Calculated properties

Crystal  Space group  Case  Functional  Remark  Bulk modulus B [GPa]  measured
TiWN  P3m1  -  PET-OMat-S (machine-learned potential)  -  237  -
ordered Mg0.75Cd0.25Te  No. 215  -  GGA-PBEsol  -  38  -
silica (SiO2)  No. 227  -  GGA-PBE  -  145  SiO2 (amorphous): bulk modulus 37.8 GPa (298 K)
GeHf5N8  No. 6  -  PET-MAD-S 1.6 (machine-learned potential)  -  116  -
cadmium sulfide (CdS)  No. 154  -  r2SCAN+rVV10  doubtful: the cell is unstable against strain in DFT  87  CdS (wurtzite, P63mc): bulk modulus 62 GPa (298 K)
iridium platinum palladium silicide (Ir2PtPdSi4)  No. 6  -  PET-MAD-S 1.6 (machine-learned potential)  -  180  -
rock-salt zirconium nitride  No. 225  -  GGA-PBEsol  -  270  bulk modulus 248 GPa
intermetallic Zr6PtZn  No. 200  -  SevenNet-0 (machine-learned potential)  -  101  -
calcium cobalt fluoride (CaCoF4)  No. 65  -  PET-OMat-S (machine-learned potential)  -  79  -
ordered PbS0.5Se0.5  No. 166  -  SevenNet-0 (machine-learned potential)  -  46  -
intermetallic Ni5Pd  No. 164  -  EAM (force field)  -  149  -
PbS  Fm-3m  on the lattice of PbSe  SevenNet-0 (machine-learned potential)  -  33  unstrained PbS (galena, Fm-3m): bulk modulus 59.3 GPa (single crystal, 298 K, from single-crystal elastic constants)
scandium indium aluminum oxide (Sc2InAlO6)  No. 146  -  MACE-MPA-0 (machine-learned potential)  -  173  -
C15 KBi2  -  -  MACE-MPA-0 (machine-learned potential)  -  26  -
tantalum tungsten oxide (TaWO4)  No. 113  -  PET-OMat-S (machine-learned potential)  doubtful: it relaxed to a cell whose proportions differ from the given one's by over 8%  205  -
ordered Sc0.5Al0.5N  No. 123  -  GGA-PBE  -  213  -